Simulation summary

When a surface Ir atom (bonded to 9 Ir, and to Cl of the adsorbate; 0.1 Å above the adsorbate-free surface's top heavy atom; one of 2 alike) beside intact adsorbed MoCl5 on clean (111) surface of iridium (θ = 0.98 nm⁻²) is calculated with r2SCAN+rVV10 (remark: may be in another magnetic state), the shortest bond length Ir-Ir is 2.69 Å, the longest bond length Ir-Ir is 2.78 Å and the bond length Ir-Cl (to the adsorbate) is 2.39 Å.